Ga vacancy with added 3 H near the interface of pseudomorphic Al0.25Ga0.75N on GaN(0001), 4.2 Å into the Al0.25Ga0.75N from interface 1, the Ga face, (0001), of GaN against Al0.25Ga0.75N / HISS (remark: one site in one model; the defect moves or rebonds away from this site; not checked against measurements) / binding energy relative to 3 atomic H (positive if bound), E_F = 0 at the GaN VBM: 11.74 eV